DFT results

At the GFN1-xTB (tight binding) level, ordered In0.2Al0.8P (Imm2, orthorhombic) (remark: without LO-TO splitting) shows a highest zone-center phonon frequency of 396 cm⁻¹.

According to SG4, NbRhCo2 (P4/mmm) has a density of states within about 0.2 eV of the Fermi level of 0.856 states/eV per atom, a mean Fermi velocity of 3.127 10⁵ m/s, a Drude plasma energy (mean over directions) of 4.803 eV, a Drude plasma energy (in the basal plane) of 4.729 eV, a Drude plasma energy (along c) of 4.948 eV and a resistivity times mean free path, ρλ (mean over directions) of 9.186 10⁻¹⁶ Ω m².